DFT results

Within LAK, InBP<sub>2</sub> (P3m1, No. 156) (remark: doubtful: it includes the strain energy of another functional's geometry) is found to have an enthalpy of formation of 0.10 eV/atom.
GaB<sub>5</sub>N<sub>3</sub>P<sub>3</sub> (P-6m2, No. 187) was studied in LDA (remark: doubtful: it includes the strain energy of another functional's geometry), where its enthalpy of formation equals 0.04 eV/atom.
Within rev-vdW-DF2, Cd3SSeTe (P3m1) (remark: doubtful: it includes the strain energy of another functional's geometry) is found to have an enthalpy of formation of -0.53 eV/atom.
Within PBE+D3(BJ), Se<sub>3</sub>Cl<sub>2</sub> (P2<sub>1</sub>/c, No. 14) is found to have an enthalpy of formation of -0.23 eV/atom.
Within PBE, Sr<sub>2</sub>ZnReO<sub>6</sub> (Fm-3m, No. 225) is found to have an enthalpy of formation of -2.13 eV/atom.
Experimentally, Ni3Sn (P63/mmc) has a formation enthalpy of -97.3 kJ/mol (298 K). Within PBEsol, Ni<sub>3</sub>Sn (Fm-3m, No. 225) (remark: doubtful: it includes the strain energy of another functional's geometry) is found to have an enthalpy of formation of -0.14 eV/atom.
HfMoN<sub>2</sub> (P-6, No. 174) was studied in r²SCAN, where its enthalpy of formation equals -1.24 eV/atom.
Within LDA, Nb2TaCN2 (I4mm) (remark: doubtful: it includes the strain energy of another functional's geometry) is found to have an enthalpy of formation of -1.13 eV/atom.
Within TPSS, HfTi (C2, No. 5) (remark: doubtful: it includes the strain energy of another functional's geometry) is found to have an enthalpy of formation of 0.03 eV/atom.
Within PBE, NiAuIn (P6<sub>3</sub>/mmc, No. 194) is found to have an enthalpy of formation of 0.02 eV/atom.
Within PBE, GeSiC<sub>2</sub> (P3m1, No. 156) (remark: doubtful: it includes the strain energy of another functional's geometry) is found to have an enthalpy of formation of 0.09 eV/atom.
As measured, FeSi (P213) has a formation enthalpy of -18.38 kcal/mol (298 K). Within PBE, FeSi (F-43m) (remark: doubtful: it includes the strain energy of another functional's geometry) is found to have an enthalpy of formation of 0.75 eV/atom.
SnSiO<sub>4</sub> (C2, No. 5) was studied in vdW-DF, where its enthalpy of formation equals -2.10 eV/atom.
Pb<sub>2</sub>Zr<sub>7</sub>O<sub>16</sub> (R-3, No. 148) was studied in PBE (remark: doubtful: it includes the strain energy of another functional's geometry), where its enthalpy of formation equals -3.03 eV/atom.
Within PET-OMAD-S (machine-learned potential), Zr<sub>2</sub>Sn<sub>3</sub>Al<sub>3</sub> (P-4m2, No. 115) is found to have an enthalpy of formation of -0.27 eV/atom.
MgCd<sub>5</sub>O<sub>6</sub> (P31m, No. 157) was studied in PBEsol+D3(BJ) (remark: doubtful: it includes the strain energy of another functional's geometry), where its enthalpy of formation equals -1.27 eV/atom.